DFT results

r2SCAN with spin-orbit coupling gives In₃As₂P (space group P3m1, trigonal) a linear-in-k spin-splitting parameter of the conduction band edge from r²SCAN of 0.01 eV Å, a Rashba contribution to the spin texture at the conduction band edge (r2SCAN) of 0.00 % and a valley splitting Δv of the valence band edge at the r²SCAN level of 0.000 meV.